| Crystal | Symmetry | System | Method | Remark | Result |
|---|---|---|---|---|---|
| Mg3Y3IrZn2 | P31m | Va_Zn^×, 27 atoms per supercell, pure elements as reference | HSE06 hybrid DFT | doubtful: it includes the strain energy of another functional's geometry | energy of formation 0.9 eV |
| infinite-layer LaNiO2 | - | Ga_Ni, 1/8 substitution | r2SCAN meta-GGA | - | D(E) averaged from about 0.4 eV below to about 0.4 eV above E_F 0.076 states/eV per atom; DOS spin polarization near E_F -28.68 %; total spin magnetic moment of the cell 1.3 Bohr magnetons; highest spin magnetic moment among all atomic sites 1.111 Bohr magnetons |
| CdIn5Al2Sb8 | C2 | two dopants in close proximity | HSE06 hybrid DFT | doubtful: it includes the strain energy of another functional's geometry | defect–defect interaction energy (negative if attractive) 0.020 eV |
| CdSn3Te4 | P4/mmm | - | GGA-PBEsol | doubtful | D(E) averaged from about 0.4 eV below to about 0.4 eV above E_F 0.199 states/eV per atom |